Computed values

At the ωB97M-V//r²SCAN+rVV10 with a CCSD(T) cluster correction level, the ligand transfer F* + Hacac → acac* + HF, which hands acac to a top Si atom (originally bonded to 3 O and 1 F) on amorphous SiO2 with 4.1 F per nm² (1.45 nm² cell) (remark: not checked against measurements; one patch of a glass that a learned potential made) shows an adsorption energy before reaction (negative if bound) of -0.69 eV, a reaction energy ΔE = E(separated products) − E(separated reactants) of 0.39 eV, a reaction energy before product desorption, relative to the separated reactants of 0.18 eV and an E_des(product) of 0.21 eV. According to r²SCAN+rVV10, a free-standing (100) film of 6 cation layers cut from polar orthorhombic (Pca21) Hf0.5Zr0.5O2 (polar axis c, Hf and Zr in alternate planes, at -3% biaxial strain, bare) (remark: not checked against measurements; the k-mesh can miss a band edge) has an IP of the P+ surface of 7.68 eV, an IE of the P⁻ face of 7.86 eV, an electron affinity of the positive polar surface of 3.61 eV, an electron affinity (EA) on the face with negative polarisation charge of 3.79 eV and a computed bandgap (counting any surface states) of 4.07 eV. At the LAK + Landauer transport level, the carbon impurity at a Σ13 (431)/[-111] symmetric tilt grain boundary in face-centered cubic copper (interstitial occupancy, solute areal density of 3.07×10¹⁴ cm⁻²) (remark: the same calculation in r2SCAN missed its lab check on pure metals' clean boundaries; the solute changed the boundary's structure; may not be converged) shows a ΔγGB (specific resistance change from the clean GB) of 0.406 fΩ m², a resistance-area product of 0.552 fΩ m², a mean electron reflection probability of 38.9 % and a ballistic Landauer conductance per unit area of 0.7047 ×10¹⁵ S/m². At the ωB97X-D3(BJ) level, gaseous CoOCl2⁻ (quintet, anion of: dichlorooxocobalt) shows a distance between Co and O of 1.644 Å, a Co–Cl interatomic distance (central atom to ligand) of 2.231 Å, an angle between two Co–Cl bonds of 116 degrees and a θ_Cl-Co-O of 122 degrees. At the PBEsol on HSE06 geometries level, C on O's site in α-Al2O3 (R-3c) (charge +1, spin 1/2, about C1 symmetry, nucleus: Al with 5 O at 1.85 to 2.00 Å and 1 C at 2.06 Å, 2.06 Å from the atom with the most spin) (remark: this charge is never the stable one) shows a ²⁷Al CQ of -4.24 MHz and a ∫(ρ↑ − ρ↓) dV over the atom's Voronoi cell of 0.035 electrons. At the DFT-r2SCAN level, a Ga atom (bonded to 5 O; 2.41 Å from the defect) at interstitial H (charge -1; as a hydroxyl; nearest metals Zn at 2.4 Å, Ga at 2.4 Å, Ga at 2.8 Å, Ga at 3.4 Å and Ga at 3.6 Å) in a-InGaZnO4 obtained at a quenching rate of 270 K ps⁻¹ (remark: such values missed their lab check; a learned potential made the glass; metals trap two of the electrons, and in HSE06 such forms are almost never as stable as charge +1; includes a lasting rearrangement of the glass) shows a C_Q(⁷¹Ga) of 19.6 MHz and an asymmetry parameter of the nuclear quadrupole interaction of 0.41. According to r²SCAN on r²SCAN+rVV10 geometries, a surface N atom (bonded to H and Si, and to Si of the adsorbate; donating an H bond to N; level with the adsorbate-free surface's top heavy atom) beside the adsorbed product of the step N-SiCl3* + H → N-SiCl2* + HCl (earlier: SiCl4 binds at N-H and loses Cl as HCl) on (0001) surface of β-Si3N4 with NH2 and NH coverages of 6.0 and 6.0 nm⁻² (coverage 0.67 × 10¹⁴ cm⁻²) (remark: the product may have lower forms) has a N Bader charge (ground state) of -2.01 e and a net Bader charge of the core-ionized nitrogen atom, core-hole charge included of -1.61 e. According to r²SCAN+rVV10 with PBEsol's Born charges and ε∞, the 8-formula-unit anatase TiO2 cell containing 1 Ca_Ti and 1 oxygen vacancy (V_O) (minimum-energy arrangement among those tried, cell and ions relaxed to zero stress, Cm, a ≤ b along the undistorted anatase axes, single-domain state, fixed cell, 0 K) (remark: this method missed its lab check; the anatase cell is probably only metastable; the cell is polar, so this may be a frozen ferroelectric's response) has a smallest eigenvalue of the static dielectric tensor of 21.0, an intermediate principal static relative permittivity of 40.8 and a static dielectric constant κ along the highest-permittivity principal axis of 57.9. According to r²SCAN+rVV10, AlMe3 adsorbed on TiN(111), with a full layer of NH in the places of the next N (adsorbed as the whole molecule, 1.08 per square nanometre) (remark: an idealized termination) has a q_ads (Bader, net) of 0.03 e and an adsorption-induced work function change of 1.57 eV. According to rev-vdW-DF2, SiH3I on Ni-terminated δ-Ni2Si(100), axes b < a < c has a shortest interfacial Si–Ni bond, adsorbate Si to surface Ni of 2.20 Å, a shortest interfacial H–Ni bond, adsorbate H to surface Ni of 1.56 Å, a shortest interfacial I–Ni bond, adsorbate I to surface Ni of 2.60 Å, a longest Si–H bond in the adsorbed species of 1.79 Å and an adsorbate Si–I bond length of 2.66 Å. At the DFT-r2SCAN level, O-deficient site (V_O) with added H close to the a-HfO2/a-In2O3 interface (0.6 Å deep in a-In2O3, measured from interface 1) (remark: one site in one model; shallow levels aren't counted; the passivant doesn't stay bonded at the defect; includes a wider rearrangement of the stack) shows a charge state stable throughout the band gap of amorphous In2O3 of 3 e. At the B2GP-PLYP-D3(BJ)//ωB97X-D3(BJ) level, gaseous ScCp2 (name: bis(cyclopentadienyl)scandium) (remark: not checked against measurements; a ground state's spin is unsure; more diffuse functions might bind the anion more; the ion is at best metastable) shows an adiabatic electron affinity (EA_a) of -0.06 eV and a first VDE of the corresponding monoanion of 0.12 eV. At the B3LYP-D4/C-PCM level, the intermediate in the aqueous oxidation of the Ge-Si bond of Ge(SiH3)F2-SiH3 (a cluster model of SiGe) by H2O2 (3 further explicit waters, etchant at 1 mol/L, multistep oxidation; at this point: with the bond broken and nothing in its place) shows a Ge–Si(leaving group) distance of 4.227 Å. At the harmonic transition-state theory on r²SCAN+rVV10//rev-vdW-DF2 level, the surface reaction HCOOH* + Cl* ⟶ HCOO* + HCl* on the Rh(111) slab (remark: the same calculation in rev-vdW-DF2 missed its lab check on barriers; the slab's lower magnetic state isn't used) shows a log10 of the forward reaction rate per site in s⁻¹ at unit coverages and 200 °C of 3.4, a log10 of the forward reaction rate per site in s⁻¹ at unit coverages and 300 °C of 5.2, a log10 of the forward reaction rate per site in s⁻¹ at unit coverages and 400 °C of 6.4 and a log10 of the backward rate constant in site⁻¹ s⁻¹ at 300 °C and unit coverages of 11.5. At the PBE0-D3(BJ) level, the gas-phase reaction SbMe2(nPr) → SbMe2 + nPr shows an interatomic distance from antimony to the carbon atom of the leaving ligand in the reactant of 2.166 Å, a total Mayer-Wiberg bond order to the leaving ligand of 0.93, a relaxed force constant of the dissociating bond of 201 N/m, a QTAIM charge of the leaving ligand in the reactant of -0.34 e and a ΔE_elec for dissociation into unrelaxed fragments of 274 kJ mol⁻¹. According to HSE06 on r²SCAN geometries, an O atom (bonded to 2 In, 1 Ga and 1 Zn at 1.87 to 2.57 Å) in amorphous mixed oxide of indium, gallium and zinc in the atomic proportions 3:1:2 (defect-free, melt-quenched sample 7) (remark: such values missed their lab check; a learned potential made the glass; the sign means little, as η is near 1) has a ¹⁷O quadrupolar coupling constant C_Q of -2.69 MHz.